Sc2Ga2Al3N7 (Cm), -3.6% biaxial strain in the (001) plane, other dimensions held by DFT-PBEsol => mean nearest-neighbour (NN) spacing 1.984 Å, shortest Sc–neighbor distance in the first coordination shell 2.074 Å, longest Sc bond length in the first coordination shell 2.175 Å
ordered InP0.875As0.125 (Fmm2), +2% biaxial strain in the (001) plane, other dimensions held by DFT-PBEsol => mean nearest-neighbour (NN) spacing 2.584 Å, shortest In–neighbor distance in the first coordination shell 2.577 Å, longest In bond length in the first coordination shell 2.655 Å
MnFe3Pt4 (I4/mmm), on the lattice of MnFe3Ni4 by DFT-PBE => mean nearest-neighbour (NN) spacing 2.528 Å, average distance from the Pt site to its 12 nearest neighbors 2.532 Å
ordered Sn0.5Ge0.25Si0.25O2 (P2/m), -3% biaxial strain in the (001) plane, other dimensions held by DFT-PBEsol => mean nearest-neighbour (NN) spacing 1.847 Å, shortest Ge–neighbor distance in the first coordination shell 1.848 Å, longest Ge bond length in the first coordination shell 1.889 Å
CrMoB8 (C2/m), +3% biaxial strain in the (010) plane, other dimensions held by DFT-PBEsol => mean nearest-neighbour (NN) spacing 1.879 Å, shortest Mo–neighbor distance in the first coordination shell 2.226 Å, longest Mo bond length in the first coordination shell 2.337 Å
ordered AlAs0.5Sb0.5 (P3m1), on the lattice of Ga2AsSb by DFT-PBEsol => mean nearest-neighbour (NN) spacing 2.515 Å, average distance from the Al site to its 4 nearest neighbors 2.554 Å
L12 PdCo3, on the lattice of PdCu3 by DFT-PBEsol => mean nearest-neighbour (NN) spacing 2.585 Å, average distance from the Co site to its 12 nearest neighbors 2.585 Å
ordered Ta0.5Nb0.5N (Pm), +2% biaxial strain in the (001) plane, other dimensions held by DFT-PBE => mean nearest-neighbour (NN) spacing 2.254 Å, shortest Ta–neighbor distance in the first coordination shell 2.236 Å, longest Ta bond length in the first coordination shell 2.280 Å
ZnSe (zinc monoselenide), two-dimensional structure by DFT-PBE => mean nearest-neighbour (NN) spacing 2.530 Å, out-of-plane distance between the outermost atoms 3.106 Å, cell parameter a 3.672 Å, average distance from the Zn site to its 5 nearest neighbors 2.633 Å
FePdNi2 (R3m), -3% uniaxial strain along [0001], other dimensions held by DFT (r2SCAN) => mean nearest-neighbour (NN) spacing 2.471 Å, shortest Pd–neighbor distance in the first coordination shell 2.596 Å, longest Pd bond length in the first coordination shell 2.606 Å
ordered LiTa0.5Nb0.5O3 (R3), +2.4% biaxial strain in the (0001) plane, other dimensions held by DFT (r2SCAN) => mean nearest-neighbour (NN) spacing 1.949 Å, shortest O–neighbor distance in the first coordination shell 1.897 Å, longest O bond length in the first coordination shell 2.310 Å
ScAlN2 (Pmmn), on the lattice of ScTiN2 by DFT-PBE => mean nearest-neighbour (NN) spacing 2.122 Å, average distance from the Al site to its 6 nearest neighbors 2.138 Å
CaTiO3 (calcium titanium trioxide) (Imma), on the lattice of SrTiO3 by DFT (r2SCAN) => mean nearest-neighbour (NN) spacing 2.073 Å, average distance from the Ca site to its 12 nearest neighbors 2.779 Å
IrRh2Co3 (Cm), +6.75% shear strain between [010] and [001] by DFT-PBEsol => mean nearest-neighbour (NN) spacing 2.484 Å, shortest Ir–neighbor distance in the first coordination shell 2.489 Å, longest Ir bond length in the first coordination shell 2.692 Å
ZrBrCl (P4/nmm), on the lattice of TiBrCl by DFT-PBE => mean nearest-neighbour (NN) spacing 2.774 Å, average distance from the Zr site to its 8 nearest neighbors 2.806 Å
PbSi2C3 (P6_3mc), +3% biaxial strain in the (11-20) plane, other dimensions held by DFT-PBEsol => mean nearest-neighbour (NN) spacing 1.963 Å, shortest Si–neighbor distance in the first coordination shell 1.875 Å, longest Si bond length in the first coordination shell 2.048 Å